Calculated properties

compound & space group & system & theory & result \\
\hline
orthorhombic N1 Si1 Zr3 & Cmcm, #63 & (130) surface & r²SCAN & surface formation energy 1.7 J m-2 \\
K3CuSnSi3 & Pmn21 & - & HSE06 & calculated band-gap energy 1.5 eV \\
tetragonal Hg1 La2 N9 Y7 & P4/mmm, #123 & - & r²SCAN & bulk elastic modulus 79 GPa \\
orthorhombic Ba6 Bi2 Ni1 & Amm2, #38 & (102) surface & r²SCAN & surface formation energy 0.3 J m-2 \\